Calculated properties

Within a learned potential, Rh8ZnSi3 (No. 6) (pair: Si Zn) is found to have a ML-potential energy change for the most favourable interchange of two atoms (ML-relaxed cells, not DFT-relaxed) of -0.03 eV and a lowest alternative site-ordering energy with the crystal as zero, by MLIP on cells optimised with the MLIP and not DFT (smallest cells, or any cell when clearly below zero) of -5 meV per atom.
Within a learned potential, Pd5Ag3Au4 (No. 115) (pair: Ag Au) is found to have a ML-potential energy change for the most favourable interchange of two atoms (ML-relaxed cells, not DFT-relaxed) of 0.03 eV and a lowest alternative site-ordering energy with the crystal as zero, by MLIP on cells optimised with the MLIP and not DFT (smallest cells, or any cell when clearly below zero) of 2 meV per atom.
In2PS (No. 123) (pair: P S) was studied in a learned potential, where its ML-potential energy change for the most favourable interchange of two atoms (ML-relaxed cells, not DFT-relaxed) equals -0.04 eV and its lowest alternative site-ordering energy with the crystal as zero, by MLIP on cells optimised with the MLIP and not DFT (smallest cells, or any cell when clearly below zero) equals -7 meV per atom.
Hf3Ti2SnB8 (No. 187) (pair: Hf Ti) was studied in a learned potential, where its ML-potential energy change for the most favourable interchange of two atoms (ML-relaxed cells, not DFT-relaxed) equals 0.14 eV and its lowest alternative site-ordering energy with the crystal as zero, by MLIP on cells optimised with the MLIP and not DFT (smallest cells, or any cell when clearly below zero) equals -12 meV per atom.
Zn3MnO4 (No. 121) (pair: Mn Zn) was studied in a learned potential, where its ML-potential energy change for the most favourable interchange of two atoms (ML-relaxed cells, not DFT-relaxed) equals -0.02 eV and its lowest alternative site-ordering energy with the crystal as zero, by MLIP on cells optimised with the MLIP and not DFT (smallest cells, or any cell when clearly below zero) equals 0.0 meV per atom.
LiBaAgSiTe4 (No. 82) (pair: Ag Li) was studied in a learned potential, where its ML-potential energy change for the most favourable interchange of two atoms (ML-relaxed cells, not DFT-relaxed) equals -0.05 eV and its lowest alternative site-ordering energy with the crystal as zero, by MLIP on cells optimised with the MLIP and not DFT (smallest cells, or any cell when clearly below zero) equals -2 meV per atom.
LiRu7Rh4 (No. 187) (pair: Rh Ru) was studied in a learned potential, where its ML-potential energy change for the most favourable interchange of two atoms (ML-relaxed cells, not DFT-relaxed) equals -0.03 eV and its lowest alternative site-ordering energy with the crystal as zero, by MLIP on cells optimised with the MLIP and not DFT (smallest cells, or any cell when clearly below zero) equals 0.0 meV per atom.
Within a learned potential, Ti2Nb2V3Zn5 (P-6m2) (pair: V Zn) is found to have a ML-potential energy change for the most favourable interchange of two atoms (ML-relaxed cells, not DFT-relaxed) of 0.25 eV and a lowest alternative site-ordering energy with the crystal as zero, by MLIP on cells optimised with the MLIP and not DFT (smallest cells, or any cell when clearly below zero) of 26 meV per atom.
Sc2InAl5 (No. 123) (pair: Al In) was studied in a learned potential, where its ML-potential energy change for the most favourable interchange of two atoms (ML-relaxed cells, not DFT-relaxed) equals -0.04 eV and its lowest alternative site-ordering energy with the crystal as zero, by MLIP on cells optimised with the MLIP and not DFT (smallest cells, or any cell when clearly below zero) equals -9 meV per atom.
NdCr19O48 (No. 146) (pair: Cr Nd) was studied in a learned potential, where its ML-potential energy change for the most favourable interchange of two atoms (ML-relaxed cells, not DFT-relaxed) equals 0.43 eV.
Within a learned potential, Li5Ag4Sb3 (I-4m2) (pair: Ag Li) is found to have a ML-potential energy change for the most favourable interchange of two atoms (ML-relaxed cells, not DFT-relaxed) of 0.03 eV and a lowest alternative site-ordering energy with the crystal as zero, by MLIP on cells optimised with the MLIP and not DFT (smallest cells, or any cell when clearly below zero) of 0.0 meV per atom.
RbAg3Au2 (No. 191) (pair: Ag Au) was studied in a learned potential, where its ML-potential energy change for the most favourable interchange of two atoms (ML-relaxed cells, not DFT-relaxed) equals -0.01 eV and its lowest alternative site-ordering energy with the crystal as zero, by MLIP on cells optimised with the MLIP and not DFT (smallest cells, or any cell when clearly below zero) equals -7 meV per atom.